Computed values

| crystal | space group | expt. | theory | formation energy per atom [eV/atom] |
|---|---|---|---|---|
| Na2FeIO6 | P2_1/c, monoclinic | - | r2SCAN meta-GGA | -1.22 |
| Rb3AmP2S8 | P2_1, monoclinic | - | r²SCAN+rVV10 | -1.19 |
| Co2O(CO3)2 | C2, monoclinic | - | r²SCAN+U | -1.23 |
| CsRbAuCl | R3m, rhombohedral | - | r²SCAN+rVV10 | -1.23 |
| Mn3Pt7 | C2/m, monoclinic | - | r2SCAN meta-GGA | -0.55 |
| LaNi3CuAl | P-6m2, hexagonal | - | r2SCAN meta-GGA | -0.35 |
| CaMg2Cu2Ge2 | R-3m, rhombohedral | - | r2SCAN meta-GGA | -0.37 |
| Heusler ScPd2Sn | Fm-3m, cubic | - | r2SCAN meta-GGA | -0.89 |
| rhombohedral Mn5Al8 | - | formation enthalpy -40.8 kcal/mol (298 K) | r2SCAN meta-GGA | -0.18 |
| MnPtO4 | P2_1/c, monoclinic | - | r²SCAN+U | -1.27 |
| Mg2[B2O4(OH)](OH) | P2_1/c, monoclinic | - | r2SCAN meta-GGA | -2.43 |
| Li4ZnMnO6 | C2, monoclinic | - | r²SCAN+U | -1.82 |
| ZnAl5S8 | F-43m, cubic | - | r2SCAN meta-GGA | -1.13 |
| Ti4NbGa3 | I4/mcm | - | r2SCAN meta-GGA | -0.49 |
| K2AuVS4 | Fddd | - | r²SCAN+rVV10 | -1.03 |
| C12H6N2O4Pb | Pmn2_1, orthorhombic | - | r²SCAN+rVV10 | -0.32 |
| LaFe2Al3 | P6/mmm, hexagonal | - | r2SCAN meta-GGA | -0.27 |
| MoNi14Pt | Amm2, orthorhombic | - | r2SCAN meta-GGA | 0.03 |
| Zr2AuZn3 | Fmmm, orthorhombic | - | r2SCAN meta-GGA | -0.42 |
| BaRh6Sb4 | P-6m2 | - | r2SCAN meta-GGA | -0.56 |
| PdPt2Cu9 | P4/mmm, tetragonal | - | r2SCAN meta-GGA | -0.14 |
| SrEuH2Cl2 | P4mm, tetragonal | - | r2SCAN meta-GGA | -1.80 |
| MnPdVSe4 | Cm | - | r2SCAN meta-GGA | -0.68 |
| NiPu2O8 | C2/m | - | r²SCAN+U | -1.94 |
| K2CeEr2S6 | C2/m | - | r²SCAN+rVV10 | -2.13 |
| Y3Mg3RhCuAg | P-6 | - | r2SCAN meta-GGA | -0.40 |
| EuPd2Ge | Pnma, orthorhombic | - | r2SCAN meta-GGA | -0.80 |
| Ti2NbPtN | P4/mmm, tetragonal | - | r2SCAN meta-GGA | -1.14 |
| Pr2SmN3 | P-3m1, trigonal | - | r2SCAN meta-GGA | -1.57 |
| Li2Sn(BO3)2 | P-3 | - | r²SCAN+rVV10 | -2.35 |
| ZrNbFe2 | Fm-3m, cubic | - | r2SCAN meta-GGA | 0.03 |
| JDF-L1 (Na2TiSi4O11·2H2O) | - | - | r2SCAN meta-GGA | -2.46 |